First-principles data

When ZnSe (F-43m) with I on 6.25% of the Se sites (1.4×10²¹ cm⁻³) (periodic array of neutral dopants, at the undoped r2SCAN lattice, no spin-orbit coupling) is calculated with DFT-r2SCAN (remark: the same calculation in HSE06 missed its lab check), the theoretical band gap change of the undoped host at the same electron concentration in a jellium background is -0.029 eV. We ran HSE06 on r2SCAN geometries on SiGe (F-43m) with 6.25% of the Ge atoms replaced by Cd (1.5×10²¹ cm⁻³) (ordered alloy supercell, periodic charge-neutral doping, pristine r2SCAN lattice constants, SOC not included) (remark: this method missed its lab check) and found that its theoretical hole-induced band gap change in the pristine host (jellium model, equal carrier density) is 0.004 eV, its hole optical effective mass (undoped host, same hole concentration, jellium background) is 0.387 m_0 and its unscreened plasma energy of the undoped host at the same hole concentration with a jellium background is 3.23 eV. We ran LAK on r2SCAN+rVV10 geometries on γ-polytype InSe (R3m) where P occupies 3.12% of the Se sites, dopant density 5.3 × 10²⁰ cm⁻³ (bulk layered crystal, periodic neutral dopants, site beside 3 In (lower half of its layer, along z), undoped r2SCAN+rVV10 lattice, site symmetry 3m, no SOC) (remark: the same calculation in HSE06 missed its lab check; another form is close in energy, and other methods may prefer it) and found that its theoretical hole-induced band gap change in the pristine host (jellium model, equal carrier density) is 0.011 eV, its absorption-edge upshift ΔE (undoped host + jellium, same hole concentration p) is 0.608 eV, its hole optical effective mass (undoped host, same hole concentration, jellium background) is 0.562 m_0 and its unscreened plasma energy of the undoped host at the same hole concentration with a jellium background is 1.14 eV. We ran TASK on r2SCAN geometries on Ce-substituted InGaZnO4 (R3m, 11.1% of the Zn sublattice, 1.4×10²¹ cm⁻³) (host crystal with unmixed Ga and Zn layers at its undoped r2SCAN lattice constants, regularly spaced neutral dopants, without spin-orbit effects) (remark: the same calculation in HSE06 missed its lab check) and found that its theoretical band gap change of the undoped host at the same electron concentration in a jellium background is -0.034 eV, its optical band gap widening (undoped host, same electron concentration, jellium background) is 1.244 eV, its optical effective mass m*_opt of the dopant-free host with as many extra electrons and a uniform neutralizing background is 0.473 m_0 and its unscreened plasma frequency of the undoped host with the same number of electrons in a jellium background is 1.99 eV. When ZnSe (F-43m) with N on 1.56% of the Se sites (3.4×10²⁰ cm⁻³) (periodic array of neutral dopants, at the undoped r2SCAN lattice, no spin-orbit coupling) is calculated with LAK on r2SCAN geometries (remark: the same calculation in HSE06 missed its lab check), the theoretical hole-induced band gap change in the pristine host (jellium model, equal carrier density) is 0.006 eV, the absorption-edge upshift ΔE (undoped host + jellium, same hole concentration p) is 0.185 eV, the hole optical effective mass (undoped host, same hole concentration, jellium background) is 0.704 m_0 and the unscreened plasma energy of the undoped host at the same hole concentration with a jellium background is 0.820 eV. When hexagonal 2H-WSe2 (P63/mmc) with Se sites 2.08% occupied by P (6.7×10²⁰ dopants/cm³) (neutral dopants periodically arranged in the layered bulk, cell fixed to the undoped r2SCAN+rVV10 one, spin-orbit interaction omitted) is calculated with TASK on r2SCAN+rVV10 geometries (remark: the same calculation in HSE06 missed its lab check), the theoretical hole-induced band gap change in the pristine host (jellium model, equal carrier density) is 0.004 eV. When 2H-WSe2:Br (P63/mmc, 6.25% Se-site substitution, [Br] = 2.0×10²¹ cm⁻³) (neutral dopants periodically arranged in the layered bulk, cell fixed to the undoped r2SCAN+rVV10 one, spin-orbit interaction omitted) is calculated with LAK on r2SCAN+rVV10 geometries (remark: the same calculation in HSE06 missed its lab check), the theoretical band gap change of the undoped host at the same electron concentration in a jellium background is 0.000 eV. We ran LAK on r2SCAN geometries on Ca-substituted InSb (F-43m, 3.12% Ca occupancy on the In site, 4.5×10²⁰ cm⁻³) (ordered neutral dopants, r2SCAN+rVV10 lattice parameters of the pristine host, spin-orbit coupling neglected) (remark: the same calculation in HSE06 missed its lab check) and found that its theoretical hole-induced band gap change in the pristine host (jellium model, equal carrier density) is -0.002 eV, its absorption-edge upshift ΔE (undoped host + jellium, same hole concentration p) is 0.397 eV, its hole optical effective mass (undoped host, same hole concentration, jellium background) is 0.381 m_0 and its unscreened plasma energy of the undoped host at the same hole concentration with a jellium background is 1.28 eV. When Zn-site-doped InGaZnO4 (R3m, Zr/(Zr + Zn) = 4 at.%, N_Zr = 4.9×10²⁰ cm⁻³) (host crystal with unmixed Ga and Zn layers at its undoped r2SCAN lattice constants, regularly spaced neutral dopants, without spin-orbit effects) is calculated with DFT-r2SCAN (remark: the same calculation in HSE06 missed its lab check), the theoretical band gap change of the undoped host at the same electron concentration in a jellium background is -0.002 eV, the optical band gap widening (undoped host, same electron concentration, jellium background) is 1.145 eV, the optical effective mass m*_opt of the dopant-free host with as many extra electrons and a uniform neutralizing background is 0.413 m_0 and the unscreened plasma frequency of the undoped host with the same number of electrons in a jellium background is 1.81 eV. When Zn2SnO4 (P4122) with Mo on 12.5% of the Zn sites (3.1×10²¹ cm⁻³) (periodic array of neutral dopants, site beside 6 O, at the undoped r2SCAN lattice, no spin-orbit coupling) is calculated with HSE06 on r2SCAN geometries (remark: this method missed its lab check), the theoretical band gap change of the undoped host at the same electron concentration in a jellium background is -0.291 eV, the optical band gap widening (undoped host, same electron concentration, jellium background) is 1.766 eV, the optical effective mass m*_opt of the dopant-free host with as many extra electrons and a uniform neutralizing background is 0.539 m_0 and the unscreened plasma frequency of the undoped host with the same number of electrons in a jellium background is 2.81 eV. When AlAs (F-43m) with C on 6.25% of the As sites (1.4×10²¹ cm⁻³) (periodic array of neutral dopants, at the undoped r2SCAN lattice, no spin-orbit coupling) is calculated with TASK on r2SCAN geometries (remark: the same calculation in HSE06 missed its lab check), the theoretical hole-induced band gap change in the pristine host (jellium model, equal carrier density) is 0.056 eV, the hole optical effective mass (undoped host, same hole concentration, jellium background) is 0.579 m_0 and the unscreened plasma energy of the undoped host at the same hole concentration with a jellium background is 1.80 eV. When the P-4m2 phase of Si3Ge with gallium substituted for 0.521% of its silicon atoms (1.9×10²⁰ dopants per cm³) (chemically ordered alloy, supercell of neutral dopants, mm2 dopant site with 2 Si and 2 Ge nearest neighbors, lattice constants from undoped r2SCAN, SOC not included) is calculated with LAK on r2SCAN geometries (remark: the same calculation in HSE06 missed its lab check; another form is close in energy, and other methods may prefer it), the theoretical hole-induced band gap change in the pristine host (jellium model, equal carrier density) is 0.004 eV, the hole optical effective mass (undoped host, same hole concentration, jellium background) is 0.329 m_0 and the unscreened plasma energy of the undoped host at the same hole concentration with a jellium background is 0.889 eV. When the P-4m2 phase of InAlP2 with zinc substituted for 3.12% of its indium atoms (3.4×10²⁰ dopants per cm³) (ordered alloy supercell, periodic charge-neutral doping, pristine r2SCAN lattice constants, SOC not included) is calculated with TASK on r2SCAN geometries (remark: the same calculation in HSE06 missed its lab check; the band edge that is followed isn't the host's outermost in this method), the theoretical hole-induced band gap change in the pristine host (jellium model, equal carrier density) is 0.016 eV. We ran r2SCAN on r2SCAN+rVV10 geometries on hexagonal 2H-WSe2 (P63/mmc) with Se sites 1% occupied by Sb (3.2×10²⁰ dopants/cm³) (neutral dopants periodically arranged in the layered bulk, cell fixed to the undoped r2SCAN+rVV10 one, spin-orbit interaction omitted) (remark: the same calculation in HSE06 missed its lab check) and found that its theoretical hole-induced band gap change in the pristine host (jellium model, equal carrier density) is 0.005 eV. We ran TASK on r2SCAN geometries on CdSe:Al (wurtzite, P6₃mc) with Al replacing 1.39% of the Cd atoms (2.4×10²⁰ cm⁻³) (ordered neutral dopants, r2SCAN+rVV10 lattice parameters of the pristine host, spin-orbit coupling neglected) (remark: the same calculation in HSE06 missed its lab check) and found that its theoretical band gap change of the undoped host at the same electron concentration in a jellium background is -0.020 eV, its optical band gap widening (undoped host, same electron concentration, jellium background) is 0.759 eV, its optical effective mass m*_opt of the dopant-free host with as many extra electrons and a uniform neutralizing background is 0.274 m_0 and its unscreened plasma frequency of the undoped host with the same number of electrons in a jellium background is 1.11 eV. When ZnO (space group P63mc) doped with 1.2×10²¹ cm⁻³ Ge (2.78% of the Zn sublattice) (ordered neutral dopants, r2SCAN lattice parameters of the pristine host, site symmetry 3m, spin-orbit coupling neglected) is calculated with HSE06 on r2SCAN geometries (remark: this method missed its lab check; another form is close in energy, and other methods may prefer it), the theoretical band gap change of the undoped host at the same electron concentration in a jellium background is -0.243 eV, the optical band gap widening (undoped host, same electron concentration, jellium background) is 1.733 eV, the optical effective mass m*_opt of the dopant-free host with as many extra electrons and a uniform neutralizing background is 0.514 m_0 and the unscreened plasma frequency of the undoped host with the same number of electrons in a jellium background is 2.51 eV. We ran TASK on r2SCAN+rVV10 geometries on hexagonal 2H-MoS2 (P63/mmc) with Mo sites 3.12% occupied by Nb (5.8×10²⁰ dopants/cm³) (neutral dopants periodically arranged in the layered bulk, cell fixed to the undoped r2SCAN+rVV10 one, spin-orbit interaction omitted) (remark: the same calculation in HSE06 missed its lab check; the band edge that is followed isn't the host's outermost in this method) and found that its theoretical hole-induced band gap change in the pristine host (jellium model, equal carrier density) is 0.005 eV. We ran TASK on r2SCAN+rVV10 geometries on substitutionally N-doped HfS2 (P-3m1, 5.56% of S sites, 1.7×10²¹ cm⁻³) (neutral dopants periodically arranged in the layered bulk, cell fixed to the undoped r2SCAN+rVV10 one, spin-orbit interaction omitted) (remark: the same calculation in HSE06 missed its lab check) and found that its theoretical hole-induced band gap change in the pristine host (jellium model, equal carrier density) is 0.064 eV, its hole optical effective mass (undoped host, same hole concentration, jellium background) is 0.971 m_0 and its unscreened plasma energy of the undoped host at the same hole concentration with a jellium background is 1.53 eV. When I-substituted ZnTe (F-43m, 3.12% I occupancy on the Te site, 5.6×10²⁰ cm⁻³) (ordered neutral dopants, r2SCAN+rVV10 lattice parameters of the pristine host, spin-orbit coupling neglected) is calculated with HSE06 on r2SCAN geometries (remark: this method missed its lab check), the theoretical band gap change of the undoped host at the same electron concentration in a jellium background is -0.017 eV. We ran TASK on r2SCAN geometries on Cl-substituted CdTe (F-43m, 6.25% Cl occupancy on the Te site, 9.0×10²⁰ cm⁻³) (ordered neutral dopants, r2SCAN+rVV10 lattice parameters of the pristine host, spin-orbit coupling neglected) (remark: the same calculation in HSE06 missed its lab check) and found that its theoretical band gap change of the undoped host at the same electron concentration in a jellium background is -0.057 eV. We ran TASK on r2SCAN geometries on substitutionally H-doped MgZnO2 (Pmc21), H_O on 1.56% of the O sites, 6.6×10²⁰ cm⁻³ (ordered alloy, periodic array of neutral dopants, site beside 2 Mg and 2 Zn, at the undoped r2SCAN lattice, site symmetry m, no spin-orbit coupling) (remark: the same calculation in HSE06 missed its lab check; another form is close in energy, and other methods may prefer it) and found that its theoretical band gap change of the undoped host at the same electron concentration in a jellium background is -0.048 eV, its optical band gap widening (undoped host, same electron concentration, jellium background) is 0.652 eV, its optical effective mass m*_opt of the dopant-free host with as many extra electrons and a uniform neutralizing background is 0.456 m_0 and its unscreened plasma frequency of the undoped host with the same number of electrons in a jellium background is 1.41 eV. When InN:S (P6₃mc) with [S] = 8.9×10²⁰ cm⁻³ (2.78% of N sites) (periodically repeated neutral dopants, lattice constants fixed at the undoped r2SCAN values, no SOC) is calculated with HSE06 on r2SCAN geometries (remark: this method missed its lab check), the theoretical band gap change of the undoped host at the same electron concentration in a jellium background is -0.088 eV, the optical band gap widening (undoped host, same electron concentration, jellium background) is 1.678 eV, the optical effective mass m*_opt of the dopant-free host with as many extra electrons and a uniform neutralizing background is 0.381 m_0 and the unscreened plasma frequency of the undoped host with the same number of electrons in a jellium background is 1.80 eV. When AlP (F-43m) with 6.25% of the P atoms replaced by C (1.5×10²¹ cm⁻³) (periodically repeated neutral dopants, lattice constants fixed at the undoped r2SCAN values, no SOC) is calculated with LAK on r2SCAN geometries (remark: the same calculation in HSE06 missed its lab check), the theoretical hole-induced band gap change in the pristine host (jellium model, equal carrier density) is 0.050 eV, the hole optical effective mass (undoped host, same hole concentration, jellium background) is 0.698 m_0 and the unscreened plasma energy of the undoped host at the same hole concentration with a jellium background is 1.73 eV. When BP (F-43m) with C on 1.56% of the B sites (6.7×10²⁰ cm⁻³) (periodic array of neutral dopants, at the undoped r2SCAN lattice, no spin-orbit coupling) is calculated with TASK on r2SCAN geometries (remark: the same calculation in HSE06 missed its lab check), the theoretical band gap change of the undoped host at the same electron concentration in a jellium background is -0.010 eV, the optical effective mass m*_opt of the dopant-free host with as many extra electrons and a uniform neutralizing background is 0.352 m_0 and the unscreened plasma frequency of the undoped host with the same number of electrons in a jellium background is 1.62 eV. We ran HSE06 on r2SCAN geometries on GaSb (F-43m) with 6.25% of the Sb atoms replaced by Ge (1.1×10²¹ cm⁻³) (ordered neutral dopants, r2SCAN+rVV10 lattice parameters of the pristine host, spin-orbit coupling neglected) (remark: this method missed its lab check) and found that its theoretical hole-induced band gap change in the pristine host (jellium model, equal carrier density) is -0.028 eV, its absorption-edge upshift ΔE (undoped host + jellium, same hole concentration p) is 0.669 eV, its hole optical effective mass (undoped host, same hole concentration, jellium background) is 0.349 m_0 and its unscreened plasma energy of the undoped host at the same hole concentration with a jellium background is 2.08 eV. We ran LAK on r2SCAN geometries on ZnO:As (P6₃mc) with [As] = 5.9×10²⁰ cm⁻³ (1.39% of Zn sites) (q = 0 dopants in a periodic supercell, undoped-host r2SCAN lattice parameters, site symmetry Cs, scalar-relativistic) (remark: the same calculation in HSE06 missed its lab check; another form is close in energy, and other methods may prefer it) and found that its theoretical band gap change of the undoped host at the same electron concentration in a jellium background is -0.004 eV, its optical band gap widening (undoped host, same electron concentration, jellium background) is 0.920 eV, its optical effective mass m*_opt of the dopant-free host with as many extra electrons and a uniform neutralizing background is 0.398 m_0 and its unscreened plasma frequency of the undoped host with the same number of electrons in a jellium background is 1.43 eV. We ran HSE06 on r2SCAN+rVV10 geometries on 2H-WSe2:Cl (P63/mmc, 6.25% Se-site substitution, [Cl] = 2.0×10²¹ cm⁻³) (neutral dopants periodically arranged in the layered bulk, cell fixed to the undoped r2SCAN+rVV10 one, spin-orbit interaction omitted) (remark: this method missed its lab check) and found that its theoretical band gap change of the undoped host at the same electron concentration in a jellium background is -0.047 eV. We ran DFT-r2SCAN on GaAlAs2:Zn (P-4m2, 12.5% of Al sites, [Zn] = 1.4×10²¹ cm⁻³) (ordered alloy supercell, periodic charge-neutral doping, pristine r2SCAN lattice constants, SOC not included) (remark: the same calculation in HSE06 missed its lab check) and found that its theoretical hole-induced band gap change in the pristine host (jellium model, equal carrier density) is 0.026 eV, its absorption-edge upshift ΔE (undoped host + jellium, same hole concentration p) is 0.409 eV, its hole optical effective mass (undoped host, same hole concentration, jellium background) is 0.514 m_0 and its unscreened plasma energy of the undoped host at the same hole concentration with a jellium background is 1.92 eV. We ran LAK on r2SCAN geometries on V-substituted SiGe (F-43m, 3.12% V occupancy on the Si site, 7.3×10²⁰ cm⁻³) (ordered alloy supercell, periodic charge-neutral doping, pristine r2SCAN lattice constants, SOC not included) (remark: the same calculation in HSE06 missed its lab check) and found that its theoretical hole-induced band gap change in the pristine host (jellium model, equal carrier density) is 0.015 eV, its hole optical effective mass (undoped host, same hole concentration, jellium background) is 0.335 m_0 and its unscreened plasma energy of the undoped host at the same hole concentration with a jellium background is 1.74 eV. We ran DFT-r2SCAN on the P-4m2 phase of GaAlAs2 with silicon substituted for 3.12% of its gallium atoms (3.4×10²⁰ dopants per cm³) (ordered alloy supercell, periodic charge-neutral doping, pristine r2SCAN lattice constants, SOC not included) (remark: the same calculation in HSE06 missed its lab check) and found that its theoretical band gap change of the undoped host at the same electron concentration in a jellium background is -0.002 eV. When CdS:In (wurtzite, P63mc) with In_Cd on 6.25% of the Cd sublattice, 1.2×10²¹ cm⁻³ (ordered neutral dopants, r2SCAN+rVV10 lattice parameters of the pristine host, spin-orbit coupling neglected) is calculated with HSE06 on r2SCAN geometries (remark: this method missed its lab check), the theoretical band gap change of the undoped host at the same electron concentration in a jellium background is -0.145 eV, the optical band gap widening (undoped host, same electron concentration, jellium background) is 1.536 eV, the optical effective mass m*_opt of the dopant-free host with as many extra electrons and a uniform neutralizing background is 0.469 m_0 and the unscreened plasma frequency of the undoped host with the same number of electrons in a jellium background is 1.92 eV. We ran DFT-r2SCAN on ZnO (P63mc) with I on 1.39% of the O sites (5.9×10²⁰ cm⁻³) (periodic array of neutral dopants, at the undoped r2SCAN lattice, no spin-orbit coupling) (remark: the same calculation in HSE06 missed its lab check) and found that its theoretical band gap change of the undoped host at the same electron concentration in a jellium background is -0.012 eV, its optical band gap widening (undoped host, same electron concentration, jellium background) is 0.947 eV, its optical effective mass m*_opt of the dopant-free host with as many extra electrons and a uniform neutralizing background is 0.395 m_0 and its unscreened plasma frequency of the undoped host with the same number of electrons in a jellium background is 1.43 eV.